Computed values

We ran r²SCAN on TaGeAs [No. 129] and found that its band centre from the Fermi level (filled shells, As 4s) is -11.63 eV, its electrons per atom (filled shells, As 4p) is 3.5 and its band centre from the Fermi level (filled shells, As 4p) is -3.91 eV.
We ran HSE06 on CsMnSbCl₆ [No. 149] and found that its theoretical least direct gap is 4.33 eV and its theoretical band gap with spin-orbit coupling is 4.02 eV.
We ran r²SCAN on HfSb2 [Pnnm] and found that its elastic constant (C44) is 60.1 GPa, its elastic constant (C55) is 64.2 GPa and its elastic constant (C66) is 52.6 GPa.
When HfTiMoAu [P4mm] is calculated with r²SCAN, the elastic constant (C11) is 253 GPa, the elastic constant (C12) is 131 GPa, the elastic constant (C13) is 122 GPa, the elastic constant (C33) is 225 GPa, the elastic constant (C44) is 40.0 GPa and the elastic constant (C66) is 40.4 GPa.
We ran r²SCAN on Ni₄AgIn [No. 216] and found that its states at the Fermi level per eV per atom of its element (Ni 3d) is 0.97, its states at the Fermi level per eV per atom of its element (Ag 4d) is 0.064, its states at the Fermi level per eV per atom of its element (In 5s) is 0.16 and its states at the Fermi level per eV per atom of its element (In 5p) is 0.22.
When C₇H₁₀ClN [No. 29] is calculated with r2SCAN+rVV10, the mean Bader charge (C) is 0.02 e, the mean Bader charge (H) is 0.18 e, the mean Bader charge (N) is -1.19 e and the mean Bader charge (Cl) is -0.75 e.
We ran r2SCAN+rVV10 on K₄NaAuP₂ [No. 194] and found that its mean Bader basin volume (K) is 24.3 Å³, its mean Bader basin volume (Na) is 12.6 Å³, its mean Bader basin volume (Au) is 39.1 Å³ and its mean Bader basin volume (P) is 46.0 Å³.
When Au3In2 [P-3m1] is calculated with r²SCAN, the interband ε2 (0.5 eV) is 62, the interband ε2 (0.75 eV) is 50, the interband ε2 (1 eV) is 31, the interband ε2 (1.25 eV) is 37, the interband ε2 (1.5 eV) is 32 and the interband ε2 (2 eV) is 17.
When LaAmO₄ [No. 166] is calculated with r²SCAN, the magnetisation is 0.56 T and the spin polarisation at Fermi level is 100 %.
We ran r²SCAN on TaPt₈Zn₂ [No. 12] and found that its mean Bader basin volume (Ta) is 11.5 Å³, its mean Bader basin volume (Pt) is 16.8 Å³ and its mean Bader basin volume (Zn) is 10.3 Å³.
We ran r²SCAN on Hf₄Co₂In₄Sn [No. 10] and found that its formation energy is -0.34 eV/atom.
We ran r²SCAN on YPtAu [No. 63] and found that its states at the Fermi level per eV per atom of its element (Y 4d) is 0.67, its states at the Fermi level per eV per atom of its element (Pt 5d) is 0.20 and its states at the Fermi level per eV per atom of its element (Au 5d) is 0.043.
We ran r²SCAN on TlNiNpS₃ [No. 11] and found that its mean Bader charge (Tl) is 0.67 e, its mean Bader charge (Ni) is 0.55 e, its mean Bader charge (Np) is 1.94 e and its mean Bader charge (S) is -1.05 e.
We ran r²SCAN on Sr₂GaSn₃ [No. 25] and found that its plasma frequency is 4.55 eV, its rms Fermi velocity is 8.21 ×10⁵ m/s, its resistivity times mean free path is 20.5 ×10⁻¹⁶ Ω m², its lowest plasma frequency is 3.38 eV, its highest plasma frequency is 5.96 eV and its resistivity times mean free path along best axis is 13.5 ×10⁻¹⁶ Ω m².
We ran r²SCAN on Ba₅Mg₄Au₄ [No. 87] and found that its absorption of a small sphere in water (400 to 700 nm) is 31 μm²/μm³ and its absorption of a small sphere in water (700 to 1350 nm) is 5.4 μm²/μm³.
When LaPd₂Si₂ [No. 139] is calculated with r²SCAN, the interband ε2 (0.5 eV) is 44, the interband ε2 (0.75 eV) is 38, the interband ε2 (1 eV) is 25, the interband ε2 (1.25 eV) is 16, the interband ε2 (1.5 eV) is 12 and the interband ε2 (2 eV) is 7.9.